Simulation summary

r²SCAN run on tetragonal SrY2Sn9 (P4/mmm) finished: interband ε2 (3 eV) = 11, interband ε2 (5 eV) = 6.1